Simulation summary

According to HSE06 hybrid DFT, the As_N–Fe_Ga center in GaN (charge +2, spin 5/2, about Cs symmetry, nucleus: Ga with 4 N at 1.91 to 1.98 Å, 2.78 Å from the atom with the most spin) (remark: a state with opposed spins is lower; not HSE06's ground state; the sign means little, as η is near 1) has a quadrupole coupling eQVzz/h of ⁶⁹Ga of -18.6 MHz and a field-gradient asymmetry η of 0.93.